{"formula": "K3Al2F9", "sg": "P4/mmm, no. 123", "xc": "r2SCAN meta-GGA", "formation energy per atom [eV/atom]": -3.52}
{"formula": "LaMgPTe", "sg": "P63mc", "xc": "r2SCAN meta-GGA", "formation energy per atom [eV/atom]": -1.35}
{"formula": "cubic elpasolite Cs2NaGdF6", "xc": "DFT (PBE)", "formation energy per atom [eV/atom]": -3.29}
{"formula": "Sr2CrNbO6", "sg": "I4/m, no. 87", "xc": "r2SCAN meta-GGA", "formation energy per atom [eV/atom]": -3.09}